compound  space group  method  result
Ta4RhAu3  I4/mmm  r2SCAN meta-GGA  lowest optical phonon at the zone centre (negative if imaginary) 44.74 cm⁻¹
tetragonal Ru2 Sc3 Zn1  P4/mmm  r2SCAN meta-GGA  energy of formation -0.59 eV/atom